Simulation summary

Compound; Symmetry; Case; Functional; Remark; Result
sphalerite-type ZnS(110) with a 2:1 mix of molecular and dissociated (SH + H) H2S, totaling one molecule per surface Zn; -; "band of the wag of SH2 bonded to Zn (mixed with the rock of SH2 bonded to Zn; the higher in wavenumber of 2 such; one mode per cell) at the reacting site before the step S-H* + SiMe3(NMe2) → S-SiMe3* + HNMe2, 1.2 nm² cell"; r2SCAN+rVV10; not checked against measurements; per-cell infrared absorption intensity for light polarized normal to the surface 0.0 km/mol
CuAl2; I4/mcm; K migration by the vacancy mechanism, on Al's site, paired with a vacancy of Al; optB86b-vdW on r2SCAN geometries; the same calculation in r2SCAN missed its lab check; activation energy of diffusion at a fixed vacancy concentration 0.49 eV
the aqueous cleavage of the Ti-O bond of Ti(OH)F2-OTi(OH)3 (a cluster model of TiO2) by HCl; -; 3 further explicit waters, etchant at 1 mol/L, its parts already together, an alternative to the lowest path found, a path on which the metal first binds the new group; LC-ωPBE-D3(BJ)/SMD//B3LYP-D4; "this method missed its lab check; the metal has fewer neighbors than in many solids, so may react far more easily than its film; the metal may hold too few waters; ωB97M-V's barriers on metals are below measured ones; forms with a further bridge, which can be much lower, were left out"; ΔG‡(25 °C, largest rise from reactants or any earlier minimum) 41.0 kJ mol⁻¹
rutile (TiO2); -; (Mg_Ti–Al_Ti) defect complex, charge 0, spin 1/2, about C1 symmetry, nucleus: O with 1 Ti at 1.80 Å, 1 Al at 1.85 Å and 1 Mg at 2.04 Å, 2.5 Å from the atom with the most spin; r2SCAN on HSE06 geometries; a lower, rearranged state exists; "nuclear quadrupole coupling constant of ¹⁷O 1.56 MHz; spin density integrated over the atom's Voronoi cell 0.045 electrons"
graphene with an adsorbed Nb_2 cluster; -; unreacted with the surface; r2SCAN+rVV10; this method missed its lab check; energy of the heaped or upright form relative to the flat-lying form 0.43 eV
reaction Ti(N(CH3)2)3(Cp)* + H* → Ti(N(CH3)2)2(Cp)* + HN(CH3)2* on Si-terminated C54-TiSi2(111) precovered with 13.2 H per nm²; -; 1.82 nm² cell; RPBE//rev-vdW-DF2; "the surface itself rearranges; the layer rearranges into a lower form than its reference; the layer has a lower arrangement that the search missed; the barrier may be too high, as the path starts above the reactants' lowest state; the layer rearranges into a higher form than its reference, and a lower one may exist; the search may have missed a lower arrangement of the layer; may include a further rebuilding of the surface; the barrier may be too low, as DFT didn't follow the whole path; a lower path may have been missed; DFT didn't follow the whole path"; activation barrier from reactants adsorbed at infinite separation 3.39 eV
hydrolytic cleavage of the silicon–oxygen bond of the SiO2 model compound Si(OH)2F-OSiH3 by H2O in an aqueous medium; -; 6 further explicit waters, in pure water, associative path; ωB97M-V/SMD//B3LYP-D4; "this method missed its lab check; the change with temperature is unreliable"; "ΔG‡(80 °C, largest rise from reactants or any earlier minimum) 59.0 kJ mol⁻¹; log10 of the Eyring rate constant per bond (s⁻¹) in pure water at 80 °C 4.1; ΔG‡(160 °C, largest rise from reactants or any earlier minimum) 76.3 kJ mol⁻¹; log10 of the Eyring rate constant per bond (s⁻¹) in pure water at 160 °C 3.8"
the gas-phase ligand exchange Mo((CH3)3CN)2(N(CH3)2)2 + SiH2Cl2 → MoH((CH3)3CN)2(N(CH3)2) + SiHCl2N(CH3)2; -; -; PBE0-D3(BJ)//ωB97X-D3(BJ); not checked against measurements; ΔH of reaction at 298 K -17.7 kJ mol⁻¹
wurtzite GaN; P6_3mc, No. 186; Re_Ga defect, charge +1, spin 1/2, about Cs symmetry, nucleus: Ga with 4 N at 1.93 to 1.98 Å, 3.28 Å from the atom with the most spin, mean of 2 alike; r2SCAN on HSE06 geometries; "the isotropic part lacks core polarization; in a test radical the isotropic part was over 25% off the all-electron value"; "isotropic hf interaction constant a of ⁶⁹Ga 63.2 MHz; b(⁶⁹Ga) (axial hf term, A∥ = a + 2b) 3.77 MHz"
RuSi; Pm-3m, No. 221; migration of the chromium interstitial; RPBE on r2SCAN geometries; not checked against measurements; "transition-state solution energy of Cr, highest saddle, vs. elemental bulk Cr 6.37 eV; E_int − E_min, with E_int for the true interstitial and E_min for the lowest-energy form, on a host site 0.00 eV"
β-Ga2O3; C2/m, No. 12; (Vac_O–Be_Ga) defect complex, charge -1, at a 6-fold site of Ga and a 3-fold site of O, C1 but nearly Cs symmetry, local vibrational mode: the highest of 2; PBEsol at r2SCAN's lattice; its lab check passed, but had no case like this; harmonic vibrational frequency 886 1/cm
ordered Ga0.75Al0.25P; P-43m, No. 215; Ba_Ga defect, an ordered alloy; HSE06; not checked against measurements; "(+1/0) charge transition level above the VBM 0.33 eV; (+1/0) charge transition level below the CBM 1.96 eV; (0/-1) charge transition level above the VBM 0.96 eV; (0/-1) charge transition level below the CBM 1.32 eV"